First-principles data

DFT (LDA) gives SnGeTe₂ in Pmn2₁ (P = 4 GPa) a density of states at the Fermi level of 0.076 states/eV per atom. DFT (LDA) gives rock-salt VH in Fm3̄m a density of states at the Fermi level of 0.799 states/eV per atom and a mean Fermi velocity of 3.124 10⁵ m/s. DFT (r2SCAN) gives NiCoPt₂Si₄ in Pm (with the lattice vectors of Pt₂PdNiSi₄) a density of states at the Fermi level of 0.300 states/eV per atom. rVV10 predicts that Ge₂Ga₂Te₅ in P3̄m1 has a density of states at the Fermi level of 0.407 states/eV per atom. DFT-PBEsol predicts that PbMg in R3̄m has a density of states at the Fermi level of 0.302 states/eV per atom, a shear modulus (Hill average) of 15.17 GPa, a Young's modulus (Hill average) of 40.53 GPa, an elastic constant C11 of 61.87 GPa, an elastic constant C12 of 29.27 GPa and an elastic constant C13 of 32.10 GPa. DFT (r2SCAN) predicts that Al₆MoTi in P4/mmm (uniaxial strain ε = +2% along [001]) has a density of states at the Fermi level of 0.264 states/eV per atom. DFT-PBEsol predicts that Al₄Ni₂TaTi in Pmm2 (applied [001]–[010] shear of +1.5%) has a density of states at the Fermi level of 0.658 states/eV per atom, an energy relative to the unstrained cell of 0.250 meV/atom and a shear stress of 0.379 GPa. DFT (r2SCAN) gives PbSiGe2 in P3m1 (-1.5% biaxial strain in the (0001) plane) a density of states at the Fermi level of 0.214 states/eV per atom. r²SCAN+rVV10 predicts that TiTaGe2 in Amm2 has a density of states at the Fermi level of 0.390 states/eV per atom and a mean Fermi velocity of 7.063 10⁵ m/s. DFT (r2SCAN) gives Ni2AgSn in Fm-3m (+2.4% biaxial strain in the (111) plane, other dimensions held) a density of states at the Fermi level of 0.568 states/eV per atom, a mean Fermi velocity of 6.297 10⁵ m/s, an energy relative to the unstrained cell of 16.72 meV/atom and a mean in-plane stress, positive in tension of 7.234 GPa. DFT-PBE predicts that CrCs₂Cl₄ in I4/mmm has a density of states at the Fermi level of 0.123 states/eV per atom, a spin polarisation near the Fermi level of 100 % and a largest spin moment on one atom of 3.641 μB. r²SCAN+rVV10 predicts that θ-TaN has a density of states at the Fermi level of 0.027 states/eV per atom and an energy relative to the P-62m structure of 12.73 meV/atom.